amorphous phase of Si₂N₂O, reaction Si-O + CH3OH → Si-OCH3 + H-O of one molecule with one Si-O bond, one representative site, d(Si–O) = 1.61 Å, ∠Si–O–Si = 114°, attacked Si bound to 3 O + 1 N, leaving O to 2 Si | rev-vdW-DF2 on r²SCAN+rVV10 geometries (remark: barely checked against measurements; a learned potential made the glass; probably about 0.2 eV too low, to judge by coupled cluster on molecules; the attacked bond doesn't fully break) | saddle-point energy (isolated molecule + pristine glass taken as zero) 3.80 eV | energy barrier relative to the most stable pre-reaction complex at the bond 2.06 eV
amorphous Si3N4 with 4.3 NH2 and 4.3 NH per nm², etch step (*N)2(*NH)Si(NH2) + HF(g) + NH3(g) → (*N)2(*NH)SiF + NH3(g) + NH3(g) (HF replacing NH2, with NH3 as the proton's relay), at the Si that starts bonded to N at 1.71, N at 1.71, N at 1.81 and N at 1.85 Å, whose 1.71 Å bond breaks, 1.16 nm² cell | rev-vdW-DF2//r²SCAN+rVV10 (remark: r2SCAN+rVV10 missed its lab check on barriers; its edge-sharing tetrahedra may be unusually reactive; one patch of a glass that a learned potential made; one site of one small amorphous model; the surface is metastable, as it has a lower form) | ΔE_TS vs. isolated reactants -0.54 eV | activation energy of the reverse reaction starting from the adsorbed products 1.09 eV
amorphous GeSe2, reaction Ge-Se + HCl → Ge-Cl + H-Se of one molecule with one Ge-Se bond, at one 2.38 Å bond picked as typical, with the attacked Ge bonded to 4 Se, and the leaving Se to 2 Ge at an angle of 80° to the bond | r²SCAN+rVV10 (remark: barely checked against measurements; a learned potential made the glass; probably about 0.2 eV too low, to judge by coupled cluster on molecules; the highest of 2 saddles) | saddle-point energy (isolated molecule + pristine glass taken as zero) 0.79 eV | energy barrier relative to the most stable pre-reaction complex at the bond 1.21 eV
amorphous phase of WO₃, reaction W-O + HCl → W-Cl + H-O of one molecule with one W-O bond, 3-bond average, typical sites | PBE0-D3(BJ) on r²SCAN+rVV10 geometries (remark: barely checked against measurements; a learned potential made the glass; its cells are open ones, with large voids; probably about 0.2 eV too low, to judge by coupled cluster on molecules; the search is unsure in glasses with a metal; at some sites the attacked bond doesn't fully break) | saddle-point energy (isolated molecule + pristine glass taken as zero) 0.63 eV
amorphous phase of GeSe, reaction Ge-Ge + HF → Ge-F + H-Ge of one molecule with one Ge-Ge bond, one typical bond, r = 2.5 Å, attacked Ge with CN_Se = 2 and CN_Ge = 2, leaving Ge with CN_Se = 2 and CN_Ge = 2, leaving-atom angles to the bond 92°/99°/144° | r²SCAN+rVV10 (remark: barely checked against measurements; a learned potential made the glass; probably about 0.2 eV too low, to judge by coupled cluster on molecules) | saddle-point energy (isolated molecule + pristine glass taken as zero) 1.52 eV | energy barrier relative to the most stable pre-reaction complex at the bond 2.02 eV
amorphous GeO2, reaction Ge-O + NH3 → Ge-NH2 + H-O of one molecule with one Ge-O bond, at one 1.77 Å bond picked for a low transition state, with the attacked Ge bonded to 4 O, and the leaving O to 2 Ge at an angle of 114° to the bond | PBE0-D3(BJ) on r²SCAN+rVV10 geometries (remark: barely checked against measurements; a learned potential made the glass; probably about 0.2 eV too low, to judge by coupled cluster on molecules) | saddle-point energy (isolated molecule + pristine glass taken as zero) 0.01 eV | energy barrier relative to the most stable pre-reaction complex at the bond 0.59 eV
amorphous GeS2, reaction S-S + H2O → S-OH + H-S of one molecule with one S-S bond, at one 2.05 Å bond picked as typical, with the attacked S bonded to 1 S and 1 Ge, and the leaving S to 1 S and 1 Ge at an angle of 101° to the bond | rev-vdW-DF2 on r²SCAN+rVV10 geometries (remark: barely checked against measurements; a learned potential made the glass; probably about 0.2 eV too low, to judge by coupled cluster on molecules; the highest of 2 saddles) | saddle-point energy (isolated molecule + pristine glass taken as zero) 2.22 eV | energy barrier relative to the most stable pre-reaction complex at the bond 2.53 eV
amorphous phase of ZnSnO₃, reaction Zn-O + NH3 → Zn-NH2 + H-O of one molecule with one Zn-O bond, 3-bond average, typical sites | r²SCAN on r²SCAN+rVV10 geometries (remark: barely checked against measurements; a learned potential made the glass; probably about 0.2 eV too low, to judge by coupled cluster on molecules; the search is unsure in glasses with a metal; at some sites it includes a lasting rearrangement of the glass; at some sites the energy may include a settling of the glass) | saddle-point energy (isolated molecule + pristine glass taken as zero) 2.03 eV
FSG (SiOF) with 7 at.% F (modeled as Si₃₆F₈O₆₈), reaction Si-O + H2S → Si-SH + H-O of one molecule with one Si-O bond, for one 1.63 Å Si–O bond selected for low product energy, attacked Si coordinated by 4 O, leaving O by 2 Si, Si–O–Si angle 128° | PBE0-D3(BJ) on r²SCAN+rVV10 geometries (remark: barely checked against measurements; the glass is a bond-switching model; probably about 0.2 eV too low, to judge by coupled cluster on molecules) | saddle-point energy (isolated molecule + pristine glass taken as zero) 2.83 eV | energy barrier relative to the most stable pre-reaction complex at the bond 2.78 eV
amorphous Zr2Al2O7, reaction Zr-O + H2 → Zr-H + H-O of one molecule with one Zr-O bond, mean over 3 typical bonds | r²SCAN on r²SCAN+rVV10 geometries (remark: barely checked against measurements; a learned potential made the glass; probably about 0.2 eV too low, to judge by coupled cluster on molecules; the search is unsure in glasses with a metal; at some sites the attacked bond doesn't fully break; at some sites a higher saddle may lie on the way) | saddle-point energy (isolated molecule + pristine glass taken as zero) 2.49 eV
amorphous phase of TeO₂, reaction Te-O + H2O → Te-OH + H-O of one molecule with one Te-O bond, one representative site, d(Te–O) = 2.02 Å, ∠Te–O–Te = 119°, attacked Te bound to 4 O, leaving O to 2 Te | rev-vdW-DF2 on r²SCAN+rVV10 geometries (remark: barely checked against measurements; a learned potential made the glass; probably about 0.2 eV too low, to judge by coupled cluster on molecules; the attacked bond doesn't fully break) | saddle-point energy (isolated molecule + pristine glass taken as zero) 1.04 eV | energy barrier relative to the most stable pre-reaction complex at the bond 0.71 eV
porous methylated silica glass (SiCOH) containing two CH3 groups per three Si (modeled by Si₂₇C₁₈O₄₅H₅₄), reaction Si-O + CH3OH → Si-OCH3 + H-O of one molecule with one Si-O bond, cleavage of one 1.63 Å bond chosen for a low-lying product, between an attacked Si bonded to 3 O and 1 C and a leaving O bridging 2 Si at an angle of 138° | rev-vdW-DF2 on r²SCAN+rVV10 geometries (remark: barely checked against measurements; the glass is a bond-switching model; probably about 0.2 eV too low, to judge by coupled cluster on molecules; the highest of 2 saddles; a higher saddle may lie on the way) | saddle-point energy (isolated molecule + pristine glass taken as zero) 1.08 eV | energy barrier relative to the most stable pre-reaction complex at the bond 1.46 eV
Si₀.₅Ge₀.₅(100) 2×1 with a single Cl bonded to each dimer atom, etch step (*Ge)(*Si)GeCl2 + Cl(g) → (*Si)GeCl3 + *Ge• (Cl• breaking the Ge-Ge back bond; once the site has reacted with 1 Cl2), at a site where one Ge atom starts bonded to Cl at 2.18, Cl at 2.27, Si at 2.44, Ge at 2.53 Å, 1.22 nm² cell | rev-vdW-DF2//r²SCAN+rVV10 (remark: r2SCAN+rVV10 missed its lab check on barriers; includes the strain of a crowded layer; one random arrangement of the alloy; semilocal DFT tends to lower or remove radicals' barriers; the saddle may be that of another motion; without the halogen atom's spin-orbit coupling) | ΔE_TS (relative to the separated reactants) -0.46 eV
amorphous SiC:H with a hydrogen content of 42 at.% (simulation cell Si₄₀C₄₄H₆₀), reaction Si-CH3 + H2S → Si-SH + CH4 of one molecule with one Si-CH3 bond, for one 1.85 Å bond chosen for a low-energy transition state, attacked Si bonded to 4 C, leaving C bonded to 3 H and 1 Si at 105°, 111° and 116° to that bond | PBE0-D3(BJ) on r²SCAN+rVV10 geometries (remark: barely checked against measurements; the glass is a bond-switching model; probably about 0.2 eV too low, to judge by coupled cluster on molecules) | saddle-point energy (isolated molecule + pristine glass taken as zero) 1.78 eV | energy barrier relative to the most stable pre-reaction complex at the bond 1.88 eV
BPSG with an atomic ratio B:P:Si = 3:2:14 (modeled as Si₂₈B₆P₄O₇₅), reaction P=O + H2 → P(H)-OH of one molecule with one P=O bond, at one 1.46 Å bond picked as typical, with the attacked P bonded to 4 O, and the double bond's O to 1 P | PBE0-D3(BJ) on r²SCAN+rVV10 geometries (remark: barely checked against measurements; the glass is a bond-switching model; probably about 0.2 eV too low, to judge by coupled cluster on molecules) | saddle-point energy (isolated molecule + pristine glass taken as zero) 2.12 eV | energy barrier relative to the most stable pre-reaction complex at the bond 2.24 eV
P-doped amorphous SiO2 (PSG) with eight Si atoms for every P atom (simulation cell Si₃₂P₄O₇₄), reaction P=O + HCl → P(Cl)-OH of one molecule with one P=O bond, at one representative 1.45 Å bond, attacked P with P–O bond lengths of 1.45, 1.57, 1.58 and 1.58 Å, double-bonded O bound to 1 P | rev-vdW-DF2 on r²SCAN+rVV10 geometries (remark: barely checked against measurements; the glass is a bond-switching model; probably about 0.2 eV too low, to judge by coupled cluster on molecules) | saddle-point energy (isolated molecule + pristine glass taken as zero) 1.41 eV | energy barrier relative to the most stable pre-reaction complex at the bond 1.53 eV
3C-SiC(001)-2×1:H, reaction NH2(g) + H* → NH3(g) (abstraction by a radical) at a surface Si atom, 1.52 nm² surface cell | HSE06-D3(BJ)//r²SCAN+rVV10 (remark: r2SCAN+rVV10 missed its lab check on barriers; a higher saddle may lie on the way) | energy of the transition state above the separated reactants -0.08 eV | reverse reaction barrier relative to the adsorbed product state 1.15 eV
amorphous silicon nitride with excess silicon and 13 at.% incorporated H (SiN:H, simulated as Si₅₂N₅₆H₁₆), reaction Si-H + H2 → Si-H + H2 of one molecule with one Si-H bond, one 1.49 Å bond chosen as representative, whose attacked Si has 1 H, 1 N and 2 Si neighbours and whose leaving H has 1 Si | r²SCAN+rVV10 (remark: barely checked against measurements; the glass is a bond-switching model; other bonds change too; probably about 0.2 eV too low, to judge by coupled cluster on molecules) | saddle-point energy (isolated molecule + pristine glass taken as zero) 2.52 eV | energy barrier relative to the most stable pre-reaction complex at the bond 2.10 eV
amorphous phase of HfAl₂O₅, reaction Hf-O + NH3 → Hf-NH2 + H-O of one molecule with one Hf-O bond, for one 3.89 Å bond chosen for a low-energy transition state, attacked Hf bonded to 6 O, leaving O bonded to 1 Al and 2 Hf at 64°, 67° and 134° to that bond | rev-vdW-DF2 on r²SCAN+rVV10 geometries (remark: barely checked against measurements; a learned potential made the glass; other bonds change too; probably about 0.2 eV too low, to judge by coupled cluster on molecules; the search is unsure in glasses with a metal; the attacked bond doesn't fully break; a higher saddle may lie on the way; counted from a lower form of the glass) | saddle-point energy (isolated molecule + pristine glass taken as zero) 0.03 eV
amorphous phase of HfSiO₄, reaction Si-O + NH3 → Si-NH2 + H-O of one molecule with one Si-O bond, one representative site, d(Si–O) = 1.62 Å, ∠Si–O–Si = 138°, attacked Si bound to 4 O, leaving O to 2 Si | r²SCAN+rVV10 (remark: barely checked against measurements; a learned potential made the glass; other bonds change too; probably about 0.2 eV too low, to judge by coupled cluster on molecules; the search is unsure in glasses with a metal) | saddle-point energy (isolated molecule + pristine glass taken as zero) 2.21 eV
amorphous SiO_x network with stoichiometry x = 1.75 (represented by Si₄₀O₇₀), reaction Si-O + H2 → Si-H + H-O of one molecule with one Si-O bond, for a single 1.65 Å bond selected for its low transition-state energy, attacked Si coordinated by 3 O and 1 Si, leaving O by 2 Si, Si–O–Si angle 135° | r²SCAN on r²SCAN+rVV10 geometries (remark: barely checked against measurements; the glass is a bond-switching model; probably about 0.2 eV too low, to judge by coupled cluster on molecules) | saddle-point energy (isolated molecule + pristine glass taken as zero) 1.99 eV | energy barrier relative to the most stable pre-reaction complex at the bond 2.01 eV
amorphous phase of InGaZnO₄, reaction In-O + H2 → In-H + H-O of one molecule with one In-O bond, one 2.18 Å bond taken as typical, In (attacked, 5 O neighbours) and O (leaving, 1 Ga, 1 Zn and 1 In neighbours at 114° and 126° to the bond) | PBE0-D3(BJ) on r²SCAN+rVV10 geometries (remark: barely checked against measurements; a learned potential made the glass; probably about 0.2 eV too low, to judge by coupled cluster on molecules; the search is unsure in glasses with a metal; reducing the cations instead may be far more favourable) | saddle-point energy (isolated molecule + pristine glass taken as zero) 1.63 eV | energy barrier relative to the most stable pre-reaction complex at the bond 0.54 eV
slab of Si(100)-(2×1) with one NH₂ and one H bonded to every dimer, NH₂ lining one side of the row and H the other, etch step (*Si)2(*SiH)Si(NH2) + HCl(g) → (*Si)2(*SiH)SiCl + NH3(g) (HCl replacing NH2), 1.18 nm² surface cell | RPBE//r²SCAN+rVV10 (remark: r2SCAN+rVV10 missed its lab check on barriers; a higher saddle may lie on the way; the saddle covers only a later part of the step) | ΔE_TS vs. isolated reactants 0.07 eV
amorphous As2Se3, reaction As-Se + H2 → As-H + H-Se of one molecule with one As-Se bond, mean over 3 typical bonds | rev-vdW-DF2 on r²SCAN+rVV10 geometries (remark: barely checked against measurements; a learned potential made the glass; probably about 0.2 eV too low, to judge by coupled cluster on molecules; many such bonds gave no path; at some sites the attacked bond doesn't fully break) | saddle-point energy (isolated molecule + pristine glass taken as zero) 1.53 eV | energy barrier relative to the most stable pre-reaction complex at the bond 1.12 eV
low-density amorphous SiO₂, reaction Si-O + H2 → Si-H + H-O of one molecule with one Si-O bond, 3-bond average, typical sites | r²SCAN+rVV10 (remark: barely checked against measurements; the glass is a bond-switching model; probably about 0.2 eV too low, to judge by coupled cluster on molecules; at some sites the attacked bond doesn't fully break) | saddle-point energy (isolated molecule + pristine glass taken as zero) 2.55 eV | energy barrier relative to the most stable pre-reaction complex at the bond 2.64 eV
amorphous MgSiO3, reaction Mg-O + NH3 → Mg-NH2 + H-O of one molecule with one Mg-O bond, at one 2.19 Å bond picked as typical, with the attacked Mg bonded to 6 O, and the leaving O to 1 Si and 3 Mg at angles of 90°, 90° and 99° to the bond | r²SCAN+rVV10 (remark: barely checked against measurements; a learned potential made the glass; other bonds change too; probably about 0.2 eV too low, to judge by coupled cluster on molecules; the search is unsure in glasses with a metal; leaves out any barrier to the bond's final parting; a higher saddle may lie on the way) | saddle-point energy (isolated molecule + pristine glass taken as zero) 1.92 eV
amorphous Y2Si2O7, reaction Si-O + NH3 → Si-NH2 + H-O of one molecule with one Si-O bond, mean over 3 typical bonds | r²SCAN+rVV10 (remark: barely checked against measurements; a learned potential made the glass; probably about 0.2 eV too low, to judge by coupled cluster on molecules; the search is unsure in glasses with a metal; at some sites a higher saddle may lie on the way; at some sites it includes a lasting rearrangement of the glass; at some sites the H passes by way of another atom) | saddle-point energy (isolated molecule + pristine glass taken as zero) 2.48 eV